Ac3 Mn1 Ni2 O9 (No. 164)
functional: r²SCAN+U
cell volume per atom: 12.1 Å³/atom

Ca2RhIr3 (R-3m)
functional: r2SCAN
cell volume per atom: 17.7 Å³/atom

MgPd2Zn3 (C2/c)
functional: r2SCAN
cell volume per atom: 14.6 Å³/atom

Ho1 P1 S4 (No. 142)
functional: r2SCAN
cell volume per atom: 22.6 Å³/atom

HfTi2Ni3PdAs4 (Pm)
functional: r2SCAN
cell volume per atom: 15.4 Å³/atom

Ba4 Ge1 I4 (No. 12)
functional: r²SCAN+rVV10
cell volume per atom: 46.7 Å³/atom

Sr4 Zn3 (No. 166)
functional: r2SCAN
cell volume per atom: 33.7 Å³/atom

Sc4CoRu2Ga (R-3m)
functional: r2SCAN
cell volume per atom: 16.7 Å³/atom